Calculated properties

amorphous InGaZnO₄ with 6.9 OH/nm², band of the O-H stretch of OH bonded to Ga (one mode per cell) at the reacting site after the step O-SiH2(NEt2)* + H2O → O-SiH2(OH)* + HNEt2 (earlier: SiH2(NEt2)2 binds at O-H and loses NEt2 as HNEt2), A_cell = 1.2 nm²; rev-vdW-DF2 (remark: such values missed their lab check in r2SCAN+rVV10; one small patch, and a learned potential made the glass; the product may have lower forms); vibrational frequency in the harmonic approximation: 3670 cm-1
α-cristobalite SiO2(101) with 4.9 single silanols per nm², band of the bend of CH bonded to two C and Hf (mixed with the C-C stretch of CH bonded to two C and Hf; the highest in wavenumber of 7 such; 2 modes per cell) at the reacting site after the step O-H* + Hf(MeCp)2Me(OMe) → O-Hf(MeCp)Me(OMe)* + MeCpH, 1.6 nm² cell; r2SCAN+rVV10 (remark: such values missed their lab check in r2SCAN+rVV10; the product may have lower forms); intensity-weighted band center in the harmonic approximation: 1426 cm-1
β-Si3N4(0001) with 6.0 NH2 and 6.0 NH per nm², band of the twist of NH2 bonded to Hf and Si (mixed with the rock of NH2 bonded to Hf and Si; the 3rd highest in wavenumber of 3 such; one mode per cell) at the reacting site after the step N-H* + HfBr4 → N-HfBr3* + HBr, 1.5 nm² cell; r2SCAN+rVV10 (remark: such values missed their lab check in r2SCAN+rVV10; the product may have lower forms; less sure, as it couples to atoms that were held); vibrational frequency in the harmonic approximation: 707 cm-1; harmonic frequency of the deuterated isotopologue (D replacing H): 527 cm-1
bare monoclinic HfO2(-111), band of the rock of CH3 bonded to N (the highest in wavenumber of 3 such; 2 modes per cell) at the reacting site after the step SiMe2(NMe2)2 → SiMe2(NMe2)* + NMe2*, 1.3 nm² cell; rev-vdW-DF2 (remark: such values missed their lab check in r2SCAN+rVV10; the product may have lower forms); intensity-weighted band center in the harmonic approximation: 1218 cm-1
2×1-reconstructed (100) face of silicon with one hydrogen atom chemisorbed on every dimer atom, band of the C-H stretch of CH2 bonded to C and N (the 4th highest in wavenumber of 4 such; one mode per cell) at the reacting site after the step Si-H* + Hf(NEt2)4 → Si-Hf(NEt2)3* + HNEt2, A_cell = 1.2 nm²; r2SCAN+rVV10 (remark: the product may have lower forms); vibrational frequency in the harmonic approximation: 2824 cm-1; anharmonicity-corrected wavenumber (Morse model): 2686 cm-1; harmonic frequency of the deuterated isotopologue (D replacing H): 2067 cm-1
Ru(0001), with a quarter layer of O in hcp hollows (2×2), band of the symmetric Ru-O stretch of O bonded to three Ru and Ti (the higher in wavenumber of 2 such; one mode per cell) at the reacting site after the step TiCl4 → TiCl3* + Cl*, 1.0 nm² cell; r2SCAN+rVV10 (remark: such values missed their lab check in r2SCAN+rVV10; the product may have lower forms); vibrational frequency in the harmonic approximation: 377 cm-1
pristine Ir(111), band of the bend of CH bonded to two C, Ir and Pt (mixed with the C-C stretch of CH bonded to two C, Ir and Pt; C-C stretch of C bonded to three C and Pt; the highest in wavenumber of 5 such; one mode per cell) at the reacting site after the step Pt(MeCp)Me3 → C9H15Pt* + H* (Pt(MeCp)Me3 dissociates at a C-H bond of the ring's methyl), A_cell = 1.0 nm²; rev-vdW-DF2 (remark: such values missed their lab check in r2SCAN+rVV10; the product may have lower forms); vibrational frequency in the harmonic approximation: 1273 cm-1
pristine Mo(110), band of the umbrella of CH3 bonded to C (mixed with the C-C stretch of CH2 bonded to C and Ru; scissor of CH2 bonded to C and Ru; the lower in wavenumber of 2 such; one mode per cell) at the reacting site after the step Ru(dmbd)(CO)3 → Ru(dmbd)(CO)2* + CO* (dmbd = 2,3-dimethylbutadiene), A_cell = 1.1 nm²; DFT (PBEsol) (remark: such values missed their lab check in r2SCAN+rVV10; the product may have lower forms); vibrational frequency in the harmonic approximation: 1304 cm-1